Si(100)-(2×1), with one Cl on each dimer atom, etch step (*Si)2(*SiCl)CCl + Cl2(g) → (*Si)2CCl2 + *SiCl2 (Cl2 breaking the C-Si dimer bond; C in place of the reacting Si atom), 1.18 nm² cell
functional: HSE06-D3(BJ)//r2SCAN+rVV10
remark: not checked against measurements
ΔE_ads prior to reaction (< 0 when bound): -0.19 eV
relative energy of the product (separated reactants = 0): -1.26 eV

α-cristobalite SiO2(101) with 4.9 single silanols per nm², reaction O-Ge(OEt)3* + NH3 → O-Ge(NH2)(OEt)2* + EtOH (co-reactant's ligand exchange; following O-H* + Ge(OEt)4 → O-Ge(OEt)3* + EtOH; the grafted Ge is bonded to one O of the surface), 1.63 nm² cell
functional: HSE06-D3(BJ)//r2SCAN+rVV10
remark: not checked against measurements
ΔE_ads of the pre-reaction complex (negative when bound): -0.74 eV
ΔE from infinitely separated reactants to infinitely separated products: 0.44 eV
final-state energy with the by-product desorbed, referenced to the isolated reactants (best site found): 0.20 eV
ΔE (separated reactants → adsorbed products, before desorption): -0.38 eV
desorption energy of the gas-phase product: 0.82 eV